Calculated properties

gaseous Mg(EtCp)(NH2)⁺, doublet, cation of: amido(ethylcyclopentadienyl)magnesium; ωB97X-D3(BJ); Hirshfeld charge on Mg: 0.67 e; stockholder (Hirshfeld) charge on the ethylcyclopentadienyl ligand: 0.01 e; Hirshfeld partial charge on the amido ligand: 0.32 e; Hirshfeld spin population ρ_spin(Mg): 0.03; stockholder spin population of the ethylcyclopentadienyl ligand: 0.02; amido ligand spin population (Hirshfeld): 0.95